According to DD-PBE0 on HSE06 geometries, the aluminum-chlorine pair (Al(Si)–Cl(C)) in 4H-SiC (4H polytype, charge -1, spin 1/2, on the hexagonal site of C and the quasi-cubic site of Si, about C1 symmetry, nucleus: Si with 4 C at 1.88 to 1.90 Å, 2.65 Å from the atom with the most spin) (remark: rough, as it's sensitive to the k-mesh; the isotropic part lacks core polarization) has an isotropic part of the ²⁹Si hyperfine tensor of -29.0 MHz and a ²⁹Si anisotropic hyperfine parameter b (with A∥ = a + 2b) of -1.32 MHz.
At the r2SCAN on HSE06 geometries level, Pt on Si's site next to interstitial Li in diamond cubic Si (Fd-3m) (charge -1, spin 1, about Cs symmetry, nucleus: Si with 1 Pt at 2.33 Å, 3 Si at 2.34 to 2.35 Å and 1 Li at 2.63 Å, 2.33 Å from the atom with the most spin) (remark: the ground state is unsure; sensitive to the k-mesh; rough, as it's sensitive to the k-mesh; the isotropic part lacks core polarization) shows an isotropic part of the ²⁹Si hyperfine tensor of -4.26 MHz and a ²⁹Si anisotropic hyperfine parameter b (with A∥ = a + 2b) of -5.35 MHz.